Computed values

Task: estimate the scalar-relativistic PBE0 result for a single gas-phase pair of neutral Li and Os atoms (lowest electronic state found, head-on collision, by centre-of-mass energy) (remark: not checked against measurements).
Answer: distance of closest approach at 300 eV 0.535 Å, distance of closest approach at 1000 eV 0.3516 Å and distance of closest approach at 3000 eV 0.2206 Å

Q: What does LDA give for monoclinic (P21/c) HfO2 with Ni on 3.12% of the cation sites and compensating vacancies on 1.56% of the O sites (stress-free, one quasi-random Hf31NiO63 cell) (remark: the gap is narrow, which makes responses unsure)?
A: The orientationally averaged static dielectric constant, clamped cell is 18.4, the smallest eigenvalue of the static εr tensor at zero strain change is 14.4, the median principal value of the static relative permittivity tensor, constant strain is 19.4 and the largest principal static dielectric constant at fixed strain is 21.3.

Task: estimate the PBEsol result for Ge on Si's site in C54 TiSi2 in Fddd (remark: not checked against measurements).
Answer: V_rel 2.5 Å^3, strain derivative of the formation energy under tensile biaxial strain in the (001) plane -42 meV/% and strain coefficient of the formation energy for uniaxial stress along [100], tension positive -20 meV/%

Task: estimate the r2SCAN result for an O atom (bonded to 1 In and 2 Ga at 1.87 to 2.24 Å) in amorphous In-Ga-O with In:Ga = 2:1 (defect-free, quenched sample 1) (remark: such values missed their lab check; a learned potential made the glass).
Answer: electric quadrupole coupling constant C_Q of the O-17 nucleus 2.57 MHz and EFG tensor asymmetry 0.60

Task: estimate the DD-PBE0 on HSE06 geometries result for an Au–C defect pair (Au_Si–C_Si) in diamond cubic elemental silicon (charge -1, spin 1, about C3v symmetry, nucleus: Si with 4 Si at 2.36 Å, 7.69 Å from the atom with the most spin, mean of 6 alike).
Answer: Voronoi spin population of the atom 0.015 electrons

Task: estimate the ωB97M-V//ωB97X-D3(BJ) result for gaseous AsMePh (name: methyl(phenyl)arsenic) (remark: not checked against measurements).
Answer: adiabatic EA 1.15 eV

Task: estimate the rev-vdW-DF2 result for *Co(C₂H₅)Cl + *H → *CoCl + *C₂H₆ on the mixed Al/Co-terminated CoAl(110) surface (remark: this method puts whole depositions too far uphill; the program warned about an electronic state).
Answer: reaction energy at infinite separation of the adsorbed species -0.03 eV

Q: What does HISS give for O-site vacancy in amorphous quaternary In–Ga–Zn–O, In:Ga:Zn = 3:1:1 (mean over samples, Fermi level at the conduction band minimum, against ½O2) (remark: a learned potential made the glass; not checked against measurements)?
A: The formation energy of the most favorable site in the +2 charge state is 2.48 eV and the formation energy of the most favorable site in the 0 charge state is 2.80 eV.